Calculated properties

Calculations on Al2 Ga1 In1 Sb4 [P3m1] (-1% biaxial strain in the (0001) plane) with PBEsol yield an energy relative to the unstrained cell of 2.092 meV/atom and a mean in-plane stress, positive in tension of -1.099 GPa.